{"compound": "cubic NaPb3", "space_group": "Pm-3m", "method": "revPBE+D3(BJ)", "D(E) averaged from about 0.2 eV below to about 0.2 eV above EF [states/eV per atom]": 0.471}
{"compound": "monoclinic HfSnSe2Te2", "space_group": "Pm", "system": "two-dimensional structure, 2L", "method": "r2SCAN+D3(BJ)", "D(E) averaged from about 0.2 eV below to about 0.2 eV above EF [states/eV per atom]": 0.173}
{"compound": "tetragonal Ag2CoSn(100) surface", "space_group": "P4/nmm", "system": "6.1 Å thick film", "method": "PBEsol", "D(E) averaged from about 0.2 eV below to about 0.2 eV above EF [states/eV per atom]": 0.898}
{"compound": "orthorhombic PdPtGe2(100) surface", "space_group": "Pmn2_1", "system": "7.3 Å thick film", "method": "PBEsol", "D(E) averaged from about 0.2 eV below to about 0.2 eV above EF [states/eV per atom]": 0.415}